Formula & Space group & Case & Functional & Remark & Result \\
\hline
monoclinic hafnium(IV) oxide & - & lanthanum-for-hafnium substitution complexed with hydrogen in an interstitial position, net magnetization 1 μB (q = -1), 0 μB (q = -2), metastable geometry for q = -1 & HISS & one charge is never the lowest (negative U) & generalized coordinate change ΔQ, charge states -1/-2 4.91 amu^½ Å; maximum ionic displacement between the -1 and -2 charge states 0.56 Å \\
amorphous In-Ga-Zn-O (In:Ga:Zn = 2:1:1) & - & H atom (of a hydroxyl; nearest O at 0.975 and 2.05 Å; its O has Ga at 1.92 Å (which has 5 O), Zn at 2.03 Å (5 O), In at 2.35 Å (4 O)) at interstitial H (charge -1; as a hydroxyl; nearest metals Ga at 2.4 Å, Zn at 2.6 Å, Ga at 2.6 Å, Ga at 2.6 Å and In at 2.9 Å) & LAK on r2SCAN geometries & such values missed their lab check, which had only other elements; a learned potential made the glass; the structure isn't a minimum in HSE06; metals trap two of the electrons, and in HSE06 such forms are almost never as stable as charge +1; includes a lasting rearrangement of the glass & ²H QCC (C_Q) 0.264 MHz; asymmetry parameter η of the electric field gradient tensor 0.05 \\
aqueous conversion of [Fe(C2HO4)(H2O)5]²⁺ (octahedral, sextet, ligand bound by 1 carboxyl O, protonated at carboxyl O) to [Fe(C2HO4)(H2O)4]²⁺ (octahedral, sextet, ligand bound by 2 carboxyl O, protonated at carboxyl O) & - & balanced by liquid water; ligand, in any protonation state: oxalate & ωB97M-V/SMD//B3LYP-D4 with 12 explicit outer waters and a learned potential's vibrations & not checked against measurements; unsure by about 10 kJ/mol & standard Gibbs energy change at 25 °C 7.0 kJ mol⁻¹ \\
gaseous NbO(OMe)3 & - & name: trimethoxooxoniobium & ωB97X-D3(BJ) & - & Nb partial atomic charge (Hirshfeld) 0.98 e; Hirshfeld charge on the terminal O atom bonded to the central Nb -0.43 e; Hirshfeld charge per OMe ligand -0.18 e \\
Ru (elemental ruthenium) & P6$_{3}$/mmc, #194 & boron in an interstitial position, energetically preferred site, surrounded by 6 Ru, B chemical potential set by rhombohedral α-B & PBEsol on rescaled r2SCAN geometries & the same calculation in r2SCAN missed its lab check on heats of solution & dissolution energy neglecting zero-point vibrations 1.03 eV \\
bare W(110) & - & reaction [C2H5S]* + MoCl5 → Cl* + [C2H5S]MoCl4 at a full inhibitor layer of ethanethiol (bound by EtSH → C2H5S* + ½ H2; 6.1 per nm²), 1.48 nm² cell & r2SCAN+rVV10 & not checked against measurements; the adsorbed precursor is ionized, so this holds only at about one per cell & activation energy from the adsorbed state 1.82 eV \\
the aqueous cleavage of the Si-N bond of Si(NHSiH3)2(NH2)-NHSiH3 (a cluster model of silicon nitride) by water (helped by H3PO4) & - & 3 further explicit waters, etchant at 1 mol/L, associative path & PBE0-D3(BJ)/SMD//B3LYP-D4 & this method missed its lab check & G$_{rel}$ of the product complex (25 °C, reference: infinitely separated reactants) -42.2 kJ mol⁻¹ \\
a free-standing (11-20) film of 6 cation layers cut from α (corundum, R-3c) Al2O3 & - & indexed on a 4.8 × 4.8 × 13.0 Å cell, with 4 H2O taken up on each face per 36 Å² cell & r2SCAN+rVV10 & not checked against measurements; some molecules are loosely bound and turn easily; sensitive to the arrangement of H & absolute electrostatic potential energy difference between the vacuum regions on either side of the slab 0.52 eV; change in ionization potential relative to the bare film (from the bulk VBM, averaged over both surfaces) -2.25 eV \\
one Ti atom on a substrate-free GaS single layer with an isolated S vacancy in the uppermost S plane & - & - & rev-vdW-DF2 on r2SCAN+rVV10 geometries & the same calculation in r2SCAN+rVV10 missed its lab check & energy at the top of the pass-through barrier, relative to the atom far from the sheet -2.39 eV; ΔE$_{TS}$ for passing through the sheet (ref. adatom on pristine sheet) -0.97 eV \\
uncovered (111) face of copper & - & band of the N-H stretch of NH bonded to C and two Cu (one mode per cell) at the reacting site after the step aniline → NHPh* + H* (aniline dissociates at a bond to H), cell area 0.9 nm² & PBEsol & such values missed their lab check in r2SCAN+rVV10; the product may have lower forms & harmonic wavenumber 3383 cm^-1 \\
gas-phase dissociation Bi(NMe2)3 → Bi(NMe2)2 + NMe2 & - & - & r2SCAN-D4//ωB97X-D3(BJ) & not checked against measurements & BDE at 0 K 1.72 eV \\
the aqueous reaction HF + Si(OH)3(CH2Cl) → CH3Cl + SiF(OH)3 & - & undissociated molecules at 1 mol/L in pure water, no explicit solvent & PBE0-D3(BJ)/SMD//B3LYP-D4 & checked against only a few measurements; the continuum hydrates HF too weakly & Gibbs free energy of reaction at 25 °C -140.0 kJ mol⁻¹ \\
amorphous InGaZnO4 (cooled at 3 K/ps) & - & Ga atom (with a share of the trapped electrons; neighbours O at 1.84, 1.87 and 1.89 Å; nearest metal In at 2.82 Å; 1.68 Å from the defect) at an O vacancy (charge 0; the missing O was bonded to 1 In and 2 Ga; nearest metals Ga at 1.7 Å, In at 1.9 Å, Ga at 2.4 Å, In at 3.3 Å and Ga at 3.4 Å) & LAK ΔSCF on r2SCAN geometries & not checked against measurements; a learned potential made the glass & Ga 2p XPS binding energy shift vs. the mean over Ga atoms in the defect-free film -0.43 eV \\
wurtzite GaN with zirconium substituted on 12.5% of cation sites and a compensating cation-vacancy concentration of 4.17% of cation sites & - & unstressed, disorder represented by a single Ga$_{40}$Zr$_{6}$N$_{48}$ quasirandom cell & HSE06 & not checked against measurements & static dielectric constant perpendicular to c at fixed strain 10.12; static dielectric constant parallel to c at constant strain, ε$_{∥}$^S 14.62 \\
interstitially incorporated Mo in amorphous WN & - & atom relaxed after insertion at the largest voids, unweighted mean over sites & r2SCAN & not checked against measurements; a learned potential made the glass & E$_{sol}$ vs. bulk Mo -0.03 eV \\
two-atom system of uncharged Sc and Se in free space & - & most stable electronic state found within the spin-unrestricted approach & scalar-relativistic LDA & unlike r2SCAN's & number of unpaired electrons (n$_{α}$ − n$_{β}$) at r = 1.2 Å 1; number of unpaired electrons (n$_{α}$ − n$_{β}$) at r = 1.3 Å 1; number of unpaired electrons (n$_{α}$ − n$_{β}$) at r = 1.4 Å 1 \\
NH$_{2}$ adspecies on the Si termination of TaSi$_{2}$(10$\bar{1}$2) & - & - & rev-vdW-DF2 & - & net charge of the adsorbed species by Bader analysis -0.70 e; ΔΦ upon adsorption (1 adsorbate per 1.53 nm²) -0.43 eV; highest harmonic wavenumber of the adsorbate 3451 cm^-1 \\
interstitial O in amorphous Ga-Zn-O with an Ga/Zn atomic ratio of 1/5 & - & site optimized at q = 0 to a peroxide unit, with Zn neighbors 1.93 and 2.08 Å from one O and 1.94 and 1.98 Å from the other & HSE06 (relaxed in HSE06) & a learned potential made the glass; not checked against measurements, and a related check on crystals missed; one site in one model; includes a lasting rearrangement of the glass; a lower form of another sort isn't counted & effective correlation energy U_eff -1.36 eV \\
the reaction WCl5(g) + 9/2 SiH3CH3(g) → WSi2(s) + 5/2 SiCl2(g) + 27/4 H2(g) + 9/2 CH3(g) & - & - & ωB97M-V with measured sublimation enthalpies and rev-vdW-DF2's formation energy of the solid & this method missed its lab check & 298 K reaction enthalpy 7.75 eV \\
5-layer stack of MoS2 in AbA CaC AcA BaB AbA stacking & - & registry given bottom first, anions in caps & r2SCAN+rVV10 & not checked against measurements & V_2 − V_1 (mean electrostatic potential at each layer's atoms, layers numbered from the bottom) 61.8 mV; number of electrons transferred per unit area from layer 1 to layer 2 above it -1.79 ×10¹² cm⁻²; V_3 − V_2 (mean electrostatic potential at each layer's atoms, layers numbered from the bottom) 1.2 mV; number of electrons transferred per unit area from layer 2 to layer 3 above it 0.05 ×10¹² cm⁻²; V_4 − V_3 (mean electrostatic potential at each layer's atoms, layers numbered from the bottom) 55.6 mV; number of electrons transferred per unit area from layer 3 to layer 4 above it -1.77 ×10¹² cm⁻² \\
(101) surface of α-cristobalite SiO$_{2}$ with a single-silanol density of 4.9 nm⁻² & - & etch step (*O)3GeF + HF(g) + H2O(g) → (*O)2GeF2 + *OH + H2O(g) (HF breaking the Ge-O back bond, with H2O as the proton's relay; Ge in place of the reacting Si atom), 1.63 nm² surface cell & HSE06-D3(BJ)//r2SCAN+rVV10 & the saddle covers only a later part of the step & theoretical transition-state bandgap of the thin slab with surface states 7.09 eV \\
electron-induced cleavage of a free Zn(SiCl$_{3}$)Cl molecule into neutral ZnCl, the SiCl$_{3}$⁺ fragment ion and 2 outgoing electrons & - & - & ωB97M-V//ωB97X-D3(BJ) & not checked against measurements & 0 K thermochemical threshold energy 10.87 eV \\
amorphous oxide of In and Ga in the atomic ratio 3:1 & - & O atom (bonded to 1 In and 2 Ga; 3.18 Å from the defect) at interstitial H (charge +1; as a hydroxyl; nearest metals Ga at 2.4 Å, In at 2.5 Å, Ga at 2.5 Å, In at 2.6 Å and In at 3.3 Å) & r2SCAN & not checked against measurements; a learned potential made the glass; without the cell's charged background, about 0.2 eV higher per unit of positive charge; with the core hole its sign may differ & initial-state O 1s core-level binding energy shift relative to the O average in the defect-free film -0.12 eV; O 1s binding energy shift in the initial-state approximation, relative to the same atom without the defect 0.06 eV \\
bare Mo(110) & - & (cyclopentadienyl)tris(dimethylamido)hafnium adsorbed, 1.12 nm² cell, gas at 10 Pa & transition-state theory on optB88-vdW//r2SCAN+rVV10 & not checked against measurements & lg θ$_{eq}$ for molecular adsorption at 250 °C, with no reactions considered 0.0 \\